DFT results

[HISS] O vacancy near the o-HfO2(100)/a-Al2O3 interface, 5.1 Å from interface 2 in a-Al2O3, coordinated by 3 Al (remark: one site in one model; a lower structure may be missing; the same calculation in HSE06 missed its lab check): transition level above valence band of orthorhombic HfO2 (+2/0) = 4.05 eV